Computed values

Within r2SCAN shifted to the HSE06 gap, Cu3V2O8 in P21/c, no. 14 is found to have a refractive index in the long-wavelength limit of 2.20, an ε∞ of 4.85, a refractive index at a wavelength of 589 nm of 2.29, a long-wavelength refractive-index anisotropy of 0.160, an optical birefringence at 589 nm of 0.176 and an Abbe number (νd) of 17.
Within r2SCAN shifted to the HSE06 gap, MgZnS2 in Cm, no. 8 is found to have a refractive index in the long-wavelength limit of 2.12, an ε∞ of 4.49, a refractive index at a wavelength of 589 nm of 2.19, a long-wavelength refractive-index anisotropy of 0.022, an optical birefringence at 589 nm of 0.027 and an Abbe number (νd) of 22.
Rb5AuH4 in C2/m, no. 12 was studied in r2SCAN+rVV10 shifted to the HSE06 gap, where its refractive index in the long-wavelength limit equals 1.78, its ε∞ equals 3.17, its refractive index at a wavelength of 589 nm equals 1.88, its long-wavelength refractive-index anisotropy equals 0.016, its optical birefringence at 589 nm equals 0.031 and its Abbe number (νd) equals 9.5.
Bi3InSe6 in P21/m, no. 11 was studied in r2SCAN+rVV10 shifted to the HSE06 gap, where its refractive index in the long-wavelength limit equals 3.53, its ε∞ equals 12.4, its refractive index at a wavelength of 589 nm equals 4.48, its long-wavelength refractive-index anisotropy equals 0.204, its optical birefringence at 589 nm equals 0.412 and its lowest photon energy with direct absorption coefficient α_dir ≥ 1 μm⁻¹ equals 1.58 eV.
RbErP2Se7 in C2, no. 5 was studied in r2SCAN+rVV10 shifted to the HSE06 gap, where its refractive index in the long-wavelength limit equals 2.37, its ε∞ equals 5.63, its refractive index at a wavelength of 589 nm equals 2.59, its long-wavelength refractive-index anisotropy equals 0.090, its optical birefringence at 589 nm equals 0.200 and its lowest photon energy with direct absorption coefficient α_dir ≥ 1 μm⁻¹ equals 2.41 eV.
Within r2SCAN shifted to the HSE06 gap + spin-orbit coupling, monoclinic K2TeBr6 in P21/c is found to have a refractive index in the long-wavelength limit of 2.19, an ε∞ of 4.81, a refractive index at a wavelength of 589 nm of 2.42, a long-wavelength refractive-index anisotropy of 0.007, an optical birefringence at 589 nm of 0.010 and a lowest photon energy with direct absorption coefficient α_dir ≥ 1 μm⁻¹ of 2.78 eV.
Within r2SCAN shifted to the HSE06 gap, Na2Ni3Se4 in Fmmm is found to have a refractive index in the long-wavelength limit of 2.94, an ε∞ of 8.62, a refractive index at a wavelength of 589 nm of 3.71, a long-wavelength refractive-index anisotropy of 0.089, an optical birefringence at 589 nm of 0.226 and a lowest photon energy with direct absorption coefficient α_dir ≥ 1 μm⁻¹ of 1.70 eV.
KBi in P21/c, no. 14 was studied in r2SCAN+rVV10 shifted to the HSE06 gap, where its refractive index in the long-wavelength limit equals 3.29, its ε∞ equals 10.8, its refractive index at a wavelength of 589 nm equals 3.46, its long-wavelength refractive-index anisotropy equals 0.491, its optical birefringence at 589 nm equals 0.966 and its lowest photon energy with direct absorption coefficient α_dir ≥ 1 μm⁻¹ equals 0.89 eV.
AgVO(AsO4) in P21/c, no. 14 was studied in r2SCAN+U shifted to the HSE06 gap, where its refractive index in the long-wavelength limit equals 2.06, its ε∞ equals 4.26, its refractive index at a wavelength of 589 nm equals 2.14, its long-wavelength refractive-index anisotropy equals 0.204, its optical birefringence at 589 nm equals 0.244 and its Abbe number (νd) equals 15.
Within r2SCAN shifted to the HSE06 gap, Mn(IO3)2 in P21 is found to have a refractive index in the long-wavelength limit of 2.02, an ε∞ of 4.06, a refractive index at a wavelength of 589 nm of 2.09, a long-wavelength refractive-index anisotropy of 0.231, an optical birefringence at 589 nm of 0.263 and an Abbe number (νd) of 18.
Within r2SCAN shifted to the HSE06 gap, K3PaNp2O9 in P-3m1, no. 164 is found to have a refractive index in the long-wavelength limit of 2.02, an ε∞ of 4.09, a refractive index at a wavelength of 589 nm of 2.08, a long-wavelength refractive-index anisotropy of 0.018, an optical birefringence at 589 nm of 0.023 and an Abbe number (νd) of 21.
Rb4CeU3Te8 in R-3m, no. 166 was studied in r2SCAN+rVV10 shifted to the HSE06 gap, where its refractive index in the long-wavelength limit equals 2.66, its ε∞ equals 7.10, its refractive index at a wavelength of 589 nm equals 2.29, its long-wavelength refractive-index anisotropy equals 0.493, its optical birefringence at 589 nm equals 0.166 and its lowest photon energy with direct absorption coefficient α_dir ≥ 1 μm⁻¹ equals 0.95 eV.
Within r2SCAN shifted to the HSE06 gap, beta-B6O is found to have a refractive index in the long-wavelength limit of 2.37, an ε∞ of 5.62, a refractive index at a wavelength of 589 nm of 2.43, a long-wavelength refractive-index anisotropy of 0.087, an optical birefringence at 589 nm of 0.103 and an Abbe number (νd) of 32.
Within r2SCAN shifted to the HSE06 gap, RbCuZrSe2S in Cmcm, no. 63 is found to have a refractive index in the long-wavelength limit of 2.78, an ε∞ of 7.74, a refractive index at a wavelength of 589 nm of 3.25, a long-wavelength refractive-index anisotropy of 0.538, an optical birefringence at 589 nm of 0.910 and a lowest photon energy with direct absorption coefficient α_dir ≥ 1 μm⁻¹ of 1.23 eV.
C4H10N12O8 in C2/c, no. 15 was studied in r2SCAN+rVV10 shifted to the HSE06 gap, where its refractive index in the long-wavelength limit equals 1.71, its ε∞ equals 2.94, its refractive index at a wavelength of 589 nm equals 1.76, its long-wavelength refractive-index anisotropy equals 0.148, its optical birefringence at 589 nm equals 0.160 and its Abbe number (νd) equals 23.
Within r2SCAN shifted to the HSE06 gap, SrCuBe2F8 in C2/m, no. 12 is found to have a refractive index in the long-wavelength limit of 1.39, an ε∞ of 1.92, a refractive index at a wavelength of 589 nm of 1.39, a long-wavelength refractive-index anisotropy of 0.020, an optical birefringence at 589 nm of 0.021 and an Abbe number (νd) of 120.